| compound | symmetry | case | method | remark | result |
|---|---|---|---|---|---|
| Pb2CdHgSe4 | I-42m | - | PBEsol | doubtful: the cell is unstable against strain in DFT | elastic constant C11 44.04 GPa; elastic constant C12 38.27 GPa; elastic constant C13 39.75 GPa; elastic constant C33 53.37 GPa; elastic constant C44 -22.90 GPa |
| Nb6MnMg | Pm-3 | on the lattice of Nb6MnAl | HSE06 | - | elastic constant C11 345.8 GPa; elastic constant C12 115.9 GPa; elastic constant C44 -20.02 GPa |
| TlCuGa2Te4 | I-42m | - | PET-OMat-S (machine-learned potential) | - | elastic constant C11 38.69 GPa; elastic constant C12 31.25 GPa; elastic constant C13 30.10 GPa; elastic constant C33 36.10 GPa; elastic constant C44 -1.78 GPa |
| Li2InICl2 | I-42m | - | PET-MAD-S 1.6 (machine-learned potential) | - | elastic constant C11 19.06 GPa; elastic constant C12 24.04 GPa; elastic constant C13 16.73 GPa; elastic constant C33 27.61 GPa; elastic constant C44 -3.62 GPa |
| ZrFe2Sn | Fm-3m | fixed ZrRu2Sn cell | r²SCAN | doubtful: the cells may be in different spin or electronic states, so their differences needn't come from the stated change | elastic constant C11 51.84 GPa; elastic constant C12 148.4 GPa; elastic constant C44 85.64 GPa |
| lead(II) selenide | R3m | - | N12 | - | elastic constant C11 46.11 GPa; elastic constant C12 48.25 GPa; elastic constant C13 6.53 GPa; elastic constant C33 30.38 GPa; elastic constant C44 9.48 GPa |
| Ti6AlPb | P-6m2 | - | PET-OMAD-S (machine-learned potential) | - | elastic constant C11 87.97 GPa; elastic constant C12 163.9 GPa; elastic constant C13 58.95 GPa; elastic constant C33 193.7 GPa; elastic constant C44 33.38 GPa |
| In2CaGe | Fm-3m | - | vdW-DF-C09 | doubtful: the cell is unstable against strain in DFT | elastic constant C11 29.28 GPa; elastic constant C12 49.27 GPa; elastic constant C44 14.50 GPa |
| Pd2Te | P6_3/mmc | - | SevenNet-l3i5 (machine-learned potential) | - | elastic constant C11 106.5 GPa; elastic constant C12 112.8 GPa; elastic constant C13 82.01 GPa; elastic constant C33 93.28 GPa; elastic constant C44 41.54 GPa |
| PdNiSn | P4/nmm | - | PBEsol | doubtful: the cell is unstable against strain in DFT | elastic constant C11 176.1 GPa; elastic constant C12 137.4 GPa; elastic constant C13 131.4 GPa; elastic constant C33 225.1 GPa; elastic constant C44 -55.99 GPa |
| AgBGe4N4 | P-43m | - | HSE06 | doubtful: the cell is unstable against strain in DFT | elastic constant C11 27.16 GPa; elastic constant C12 26.14 GPa; elastic constant C44 -38.95 GPa |
| magnesium bromide | Fm-3m | - | rVV10 | doubtful: the cell is unstable against strain in DFT | elastic constant C11 115.5 GPa; elastic constant C12 4.52 GPa; elastic constant C44 -15.72 GPa |
| Cr2CoGe | P4/mmm | - | MACE-MPA-0 (machine-learned potential) | doubtful: the cell is unstable against strain in DFT | elastic constant C11 125.7 GPa; elastic constant C12 147.6 GPa; elastic constant C13 131.4 GPa; elastic constant C33 251.4 GPa; elastic constant C44 109.9 GPa |
| iridium monosilicide | Pm-3m | - | WC | doubtful: the cell is unstable against strain in DFT | elastic constant C11 116.6 GPa; elastic constant C12 336.5 GPa; elastic constant C44 91.29 GPa |
| MgCuAs | I4_1md | - | MACE-MPA-0 (machine-learned potential) | - | elastic constant C11 94.13 GPa; elastic constant C12 46.01 GPa; elastic constant C13 62.64 GPa; elastic constant C33 123.1 GPa; elastic constant C44 -2.36 GPa |
| TiCoCuIr | F-43m | - | r²SCAN | doubtful: the cell is unstable against strain in DFT | elastic constant C11 139.6 GPa; elastic constant C12 238.1 GPa; elastic constant C44 130.3 GPa |
| Sn2ZrO4 | P42/mbc | on the lattice of Sn2TiO4 | r²SCAN | - | elastic constant C11 93.96 GPa; elastic constant C12 106.6 GPa; elastic constant C13 55.54 GPa; elastic constant C33 221.0 GPa; elastic constant C44 -0.22 GPa |
| CsBrF2 | R-3m | - | AM05 | - | elastic constant C11 15.66 GPa; elastic constant C12 8.07 GPa; elastic constant C13 8.46 GPa; elastic constant C33 15.16 GPa; elastic constant C44 -0.08 GPa |
| CaV2O4 | Fd-3m | - | r²SCAN | doubtful: the cell is unstable against strain in DFT | elastic constant C11 127.1 GPa; elastic constant C12 188.6 GPa; elastic constant C44 41.49 GPa |
| In2Ga3N4Sb | R3m | - | PET-OMat-S (machine-learned potential) | - | elastic constant C11 159.4 GPa; elastic constant C12 68.61 GPa; elastic constant C13 31.90 GPa; elastic constant C33 112.2 GPa; elastic constant C44 -2.30 GPa |
| NbW4Co5 | P4/mmm | - | PET-OMat-S (machine-learned potential) | doubtful: the cell is unstable against strain in DFT | elastic constant C11 176.3 GPa; elastic constant C12 341.8 GPa; elastic constant C13 167.7 GPa; elastic constant C33 276.2 GPa; elastic constant C44 53.26 GPa |
| Lu2CN2O2 | P6_3/mmc | - | r²SCAN | doubtful: the cell is unstable against strain in DFT | elastic constant C11 196.2 GPa; elastic constant C12 98.52 GPa; elastic constant C13 97.39 GPa; elastic constant C33 269.8 GPa; elastic constant C44 -7.12 GPa |
| Sc4Al2O | I4/mmm | - | MACE-MPA-0 (machine-learned potential) | - | elastic constant C11 137.6 GPa; elastic constant C12 65.63 GPa; elastic constant C13 41.78 GPa; elastic constant C33 149.0 GPa; elastic constant C44 -3.07 GPa |
| Na2InScSe4 | I-4 | fixed Na2InGaSe4 cell | PET-OMAD-S+D3(BJ) (machine-learned potential) | doubtful: it relaxed to a cell whose proportions differ from the given one's by over 8% | elastic constant C11 74.31 GPa; elastic constant C12 45.37 GPa; elastic constant C13 24.69 GPa; elastic constant C33 19.54 GPa; elastic constant C44 6.82 GPa |
| GaAl4N2Sb3 | R3m | - | PET-OMat-S (machine-learned potential) | - | elastic constant C11 14.17 GPa; elastic constant C12 65.14 GPa; elastic constant C13 59.60 GPa; elastic constant C33 126.1 GPa; elastic constant C44 15.67 GPa |
| YbAu2 | P6/mmm | - | PET-OMat-S (machine-learned potential) | - | elastic constant C11 159.4 GPa; elastic constant C12 159.5 GPa; elastic constant C13 48.10 GPa; elastic constant C33 105.9 GPa; elastic constant C44 16.11 GPa |
| Ru3Ge | Fm-3m | on the lattice of Fe3Ge | MACE-MPA-0 (machine-learned potential) | - | elastic constant C11 478.7 GPa; elastic constant C12 495.9 GPa; elastic constant C44 178.8 GPa |
| BaLaP2O8 | P-3m1 | - | MACE-MPA-0 (machine-learned potential) | - | elastic constant C11 95.43 GPa; elastic constant C12 45.56 GPa; elastic constant C13 33.21 GPa; elastic constant C33 74.97 GPa; elastic constant C44 8.54 GPa |
| NiAgPd2In2 | P3m1 | fixed NiAgCu2In2 cell | PET-OMat-S (machine-learned potential) | - | elastic constant C11 238.4 GPa; elastic constant C12 139.2 GPa; elastic constant C13 106.6 GPa; elastic constant C33 272.5 GPa; elastic constant C44 18.51 GPa |
| MnIr2Ge | Fm-3m | - | PET-OMat-S (machine-learned potential) | - | elastic constant C11 141.4 GPa; elastic constant C12 221.3 GPa; elastic constant C44 69.85 GPa |
| Cs2I3BrF2 | I4mm | - | PBEsol | - | elastic constant C11 17.08 GPa; elastic constant C12 8.86 GPa; elastic constant C13 6.77 GPa; elastic constant C33 52.63 GPa; elastic constant C44 -0.21 GPa |
| ZrPdAuTl | F-43m | - | PET-OMat-S (machine-learned potential) | - | elastic constant C11 103.2 GPa; elastic constant C12 113.4 GPa; elastic constant C44 41.63 GPa |